DFT results

rutile titanium dioxide, Ti-site Ru (Ru_Ti), charge 0, spin 1, about D2h symmetry, nucleus: O with 3 Ti at 1.91 to 1.99 Å, 5.39 Å from the atom with the most spin, mean of 4 alike | r2SCAN on HSE06 geometries | net spin on the atom (in its Voronoi cell): 0.004 electrons
low-density a-InGaZnO4 (ρ = 5.24 g/cm³), O atom (neighbours Zn at 1.95 Å (which has 4 O), Zn at 1.95 Å (4 O), In at 2.14 Å (6 O), In at 2.29 Å (4 O); 3.68 Å from the defect) at an O vacancy holding one H (charge -1; as H on metal; the missing O was bonded to 2 In and 1 Zn; nearest metals In at 1.5 Å, In at 1.8 Å, Zn at 2.1 Å, Ga at 3.3 Å and Zn at 3.5 Å) | LAK on r2SCAN geometries (remark: such values missed their lab check; a learned potential made the glass; it may ionize in a larger cell; metals trap two of the electrons, and in HSE06 such forms are almost never as stable as charge +1) | quadrupole coupling C_Q of ¹⁷O: -1.80 MHz | field-gradient asymmetry η: 0.51